1. monoclinic TaHfSb2 (P2_1): r2SCAN+SOC cell volume per atom 20.9 A^3/atom